Crystal, Symmetry, System, Theory, Remark, Result
the aqueous cleavage of the Si-Ge bond of SiH(OH)2-GeH3 (a cluster model of SiGe) by water (helped by H3PO4), -, "3 further explicit waters, etchant at 1 mol/L, associative path", ωB97M-V/SMD//B3LYP-D4, this method missed its lab check, "electronic energy of the pre-reaction complex with respect to the separated reactants -43.5 kJ mol⁻¹; electronic energy of the first transition state (Si–O bond formation with hydrogen transfer) with respect to the isolated reactants 23.0 kJ mol⁻¹; electronic energy of the first intermediate (adduct) relative to the separated reactants 18.8 kJ mol⁻¹; electronic energy of the second transition state (Si–Ge bond breaking) with respect to the isolated reactants 27.2 kJ mol⁻¹; electronic energy change from the isolated reactants to the second intermediate (bond cleaved, center bearing a new group) 4.3 kJ mol⁻¹; electronic energy of the third transition state (hydrogen transfer) with respect to the separated reactants 9.5 kJ mol⁻¹"
transition state in the aqueous oxidation of the Si-Ge bond of SiH(GeH3)2-GeH3 (a cluster model of SiGe) by H2SO5, -, "3 further explicit waters, etchant at 1 mol/L, its parts already together, one-step oxidation; at this point: Si-O forms, Ge-O forms, Si-Ge breaks, O-O breaks and 2 H transfers", B3LYP-D4/C-PCM, -, length of the Si–Ge bond to the leaving group 2.495 angstrom; imag. freq. (abs. value) 528 cm⁻¹; bond-forming Si–O distance 1.880 angstrom; angle of the bond being formed to the leaving-group bond 72 °
unterminated 4H-SiC(112̄0) surface, -, "surface Si atom (bonded to 3 C, and to S of the adsorbate; 0.1 Å above the adsorbate-free surface's top heavy atom) beside reacted H2S (split into SH (on Si) and H (on C)), adsorption density 0.93 nm⁻²", HSE06 ΔSCF on r²SCAN+rVV10 geometries, "its lab check passed, but had no case like this; other products may be lower", "Si 2p3/2 core-level binding energy (CLBE, from the surface's pre-adsorption vacuum level, aligned to one measured peak) 105.53 eV; ΔBE(Si 2p3/2) vs. the substrate peak -0.03 eV"
clean Ge(100)-p(2×2) surface with asymmetric dimers, -, "O atom (bonded to C and Al, and to Ge of the surface) of intact adsorbed AlMe2(OiPr), adsorption density 0.78 nm⁻²", HSE06 ΔSCF on r²SCAN+rVV10 geometries, not checked against measurements, ΔBE(O 1s) vs. O bonded to C and Al in AlMe2(OiPr)(g) -0.13 eV
"fluorinated anatase TiO2(101), with 5.2 terminal F and 5.2 bridging F per nm²", -, "etch step *TiF2 + *O + HF(g) + H2O(g) → *TiF2-F + *O-H + H2O(g), where F is shared with Ti (HF splitting its H-F bond over TiF2 and O, with H2O as the proton's relay), periodic surface cell, 1.16 nm² in area", r²SCAN+rVV10, the saddle covers only a later part of the step, zero-point vibrational energy correction to the barrier from the adsorbed state 0.04 eV; zero-point contribution to the energy of the transition state above the separated reactants 0.21 eV
the aqueous cleavage of the Si-O bond of SiF3-OAl(OH)2(H2O) (a cluster model of a silicate of Al) by water, -, "3 further explicit waters, in pure water, associative path", r²SCAN-D4/SMD//B3LYP-D4, "this method missed its lab check; includes the metal's uptake of water; the metal may hold too few waters; forms with a further bridge, which can be much lower, were left out", "Gibbs free energy of the reactant complex relative to the separated reactants at 25 °C -27.1 kJ mol⁻¹; first transition-state free energy with respect to infinitely separated reactants (silicon–oxygen bond formation and hydrogen transfer, 25 °C) 2.6 kJ mol⁻¹; relative Gibbs energy of intermediate 1 (adduct, 25 °C, separated reactants = 0) -20.7 kJ mol⁻¹; ΔG(separated reactants → TS2) at 25 °C (H transfer) 0.6 kJ mol⁻¹; Gibbs energy ΔG of the 2nd intermediate (addition complex) relative to the infinitely separated reactants at 25 °C -3.5 kJ mol⁻¹; Gibbs free energy change from the isolated reactants to transition state 3 (silicon–oxygen bond scission) at 25 °C 14.3 kJ mol⁻¹"
reaction Cu(hfac)2* → Cu(CF3C(O)CC(CF3)O)(hfac)* + H* on Al-terminated θ-CuAl2(001) precovered with 10.9 H per nm², -, "1.83 nm² cell, hfac: hexafluoroacetylacetonate", optB88-vdW//rev-vdW-DF2, "the same calculation in rev-vdW-DF2 missed its lab check on clean surfaces' barriers; the barrier may be too high, as the path starts above the reactants' lowest state; the surface itself rearranges; the layer rearranges into a higher form than its reference, and a lower one may exist; a lower path, on which other bonds change too, may exist; further bonds break past the saddle", "transition-state energy referenced to the vapor-phase reactant -1.68 eV; change in transition-state energy from the clean surface, with both energies relative to the gas 2.78 eV"
N_Si near the SiO₂/Si(001) interface, -, "d = 2.9 Å into Si from interface 2, 4 bonded Si neighbours", HSE, one site in one model; this method missed its lab check, ε_vert(+1→0) − E_V(Si) 0.34 eV; relaxation energy after the vertical transition from charge +1 to 0 0.20 eV; ε_vert(0→+1) − E_V(Si) -0.08 eV; relaxation energy after the vertical transition from charge 0 to +1 0.22 eV; configuration coordinate displacement ΔQ for the +1/0 transition 2.0 amu^½ Å
amorphous Ga-Zn oxide (Ga:Zn = 5:1), -, "Ga atom (bonded to 4 O; 2.62 Å from the defect) (the higher in coupling of 2 such) at interstitial H (charge -1; as H on metal; nearest metals Zn at 1.7 Å, Ga at 1.7 Å, Ga at 2.6 Å, Ga at 2.6 Å and Ga at 3.3 Å)", HSE06 on r²SCAN geometries, "such values missed their lab check; a learned potential made the glass; usually not the lowest form at this charge; the sign means little, as η is near 1", C_Q(⁷¹Ga) 12.8 MHz
isolated h-BN monolayer, -, "one impact of a neutral 25 eV F atom, incident along the normal, on a line that passes 0.71 Å from B at the top and 0.73 Å from N at the top, slab at 0 K, at the moment of the greatest force on the projectile", r²SCAN+rVV10 on r²SCAN geometries, "not checked against measurements; one trajectory, not a mean", potential energy V (zero for the slab at rest with the projectile far away) 11.90 eV
a-In-Ga-O (cation ratio In:Ga = 2:1), -, "In atom (bonded to 5 O; 3.51 Å from the defect) at an O vacancy holding one H (charge -1; as H on metal; the missing O was bonded to 2 In and 1 Ga; nearest metals Ga at 1.8 Å, In at 2.0 Å, In at 2.4 Å, In at 3.4 Å and In at 3.5 Å)", r²SCAN, "such values missed their lab check, which had only other elements; a learned potential made the glass; it may ionize in a larger cell; metals trap two of the electrons, and in HSE06 such forms are almost never as stable as charge +1; includes a lasting rearrangement of the glass", C_Q(¹¹⁵In) 295 MHz; electric-field-gradient (EFG) asymmetry η 0.72
wurtzite ZnO with Na on 16.7% of the cation sites and Y on 16.7% of the cation sites, -, "stress-free, one quasi-random Zn32Na8Y8O48 cell, lowest unconstrained path found for polarization reversal in 48 formula units", GGA-PBEsol, not checked against measurements, switching barrier E_b 20.3 meV per formula unit
*HCO → *CH + *O on the Si/Ti-terminated Ti₅Si₃(0001) facet, -, -, harmonic transition-state theory on RPBE//rev-vdW-DF2, the program warned about an electronic state, "200 °C forward rate constant, log10(k/s⁻¹) 9.1; 300 °C forward rate constant, log10(k/s⁻¹) 9.9; 400 °C forward rate constant, log10(k/s⁻¹) 10.4"
dissociation of adsorbed Al(CH₃)BrCl into Al(CH₃)Cl* and Br* on Al-terminated ZrAl₃(110) (D0₂₃ structure), -, -, rev-vdW-DF2, this method puts whole depositions too far uphill, energy of reaction with all species adsorbed separately -0.06 eV
W2C, P-31m, "Sc migration by the vacancy mechanism, on W's site, paired with a vacancy of W", RPBE on r²SCAN geometries, not checked against measurements; activation energies built on it missed their lab check, "in-plane migration barrier, (001) plane 3.14 eV; upper limit on the migration energy for diffusion in all three dimensions 3.23 eV; maximum saddle-point energy of the dopant-moving jumps, with the lowest dopant–vacancy pair as zero 2.26 eV"
alpha-cristobalite SiO₂ (101) surface carrying 4.9 × 10¹⁴ single silanols/cm², -, "band of the bend of OH bonded to Hf and Si (one mode per cell) at the reacting site after the step Al-O-H* + HfCl4 → Al-O-HfCl3* + HCl (earlier: AlMe3 monomer binds at O-H and loses Me as CH4, then H2O replaces the grafted group's Me with OH, releasing CH4 (twice)), computational cell 1.6 nm² in area", r²SCAN+rVV10, not checked against measurements; the product may have lower forms, absolute IR intensity A per cell (E-field perpendicular to the surface) 84 km/mol